Computed values

Si(100)-(2×1):H,OH (one OH and one H per dimer, every OH on the same side of the row) after substituting Cl for 1.7 OH per nm², reaction OH(surface) + HCl(g) → Cl(surface) + H2O(g), simulation cell with a 1.18 nm² cross-section parallel to the surface | r²SCAN+rVV10 (remark: this method missed its lab check on metals) | mean energy change of the reaction on going from zero to this coverage -0.21 eV | average ΔE of reaction over the coverage range from 0.8 per nm² to the present coverage -0.23 eV